crystal  space group  experimental value  method  remark  result
MnSc2O4  Fd-3m  -  r²SCAN+U  -  maximum local magnetic moment 4.12 μB; saturation magnetization 0.00 T; lowest energy among non-FM spin configurations, referenced to FM -6 meV per magnetic atom
Cr2O3  R-3c  ordered moment = 2.8 μB (corundum, for Cr, neutron diffraction)  r²SCAN+U  -  maximum local magnetic moment 2.40 μB; saturation magnetization 0.00 T; lowest energy among non-FM spin configurations, referenced to FM -46 meV per magnetic atom
Cu5V2O10  P21/c  -  r²SCAN+U  -  maximum local magnetic moment 0.70 μB; saturation magnetization 0.00 T; lowest energy among non-FM spin configurations, referenced to FM -9 meV per magnetic atom
SrMn4O8  C2/m  -  r2SCAN  -  maximum local magnetic moment 3.23 μB; saturation magnetization 0.00 T; lowest energy among non-FM spin configurations, referenced to FM -16 meV per magnetic atom
Nd4CS2  Cmmm  -  r²SCAN+rVV10  4f moments left out; the magnetic order is undecided  maximum local magnetic moment 0.03 μB; saturation magnetization 0.04 T; magnitude of the spin polarisation P at the Fermi energy 1 %
KNiGaF6  P312  -  r²SCAN+U  the magnetic order is undecided  maximum local magnetic moment 1.75 μB; saturation magnetization 0.17 T; lowest energy among non-FM spin configurations, referenced to FM 0.0 meV per magnetic atom
Mg3MnS4  P-43m  -  r2SCAN  -  maximum local magnetic moment 4.24 μB; saturation magnetization 0.00 T; lowest energy among non-FM spin configurations, referenced to FM -5 meV per magnetic atom
Yb4OF6  P4_2/nmc  -  r2SCAN  the magnetic order is undecided  maximum local magnetic moment 0.16 μB; saturation magnetization 0.00 T; magnitude of the spin polarisation P at the Fermi energy 0.00 %; lowest energy among non-FM spin configurations, referenced to FM -2 meV per magnetic atom
Mn8Co  I4/mmm  -  r2SCAN  -  maximum local magnetic moment 3.79 μB; saturation magnetization 0.00 T; magnitude of the spin polarisation P at the Fermi energy 0.00 %
FeCo5Ga2  I4/mmm  -  r2SCAN  -  maximum local magnetic moment 3.04 μB; saturation magnetization 1.37 T; magnitude of the spin polarisation P at the Fermi energy 17 %; lowest energy among non-FM spin configurations, referenced to FM 22 meV per magnetic atom
CoSnF6  R-3  -  r2SCAN  -  maximum local magnetic moment 2.63 μB; saturation magnetization 0.00 T; lowest energy among non-FM spin configurations, referenced to FM -2 meV per magnetic atom
Fe2(C2O4)(HPO4)2·4H2O  P2_1/c  -  r²SCAN+U  -  maximum local magnetic moment 4.01 μB; saturation magnetization 0.00 T; lowest energy among non-FM spin configurations, referenced to FM -17 meV per magnetic atom